Computed values

We ran r²SCAN on CaAlGa3O7 [P1, no. 1] and found that its mean distance from Al to its 4 nearest neighbours is 1.767 Å.
We ran PBE0 on BaCa2SeO6 [R-3, no. 148] and found that its volume is 14.1 Å³/atom.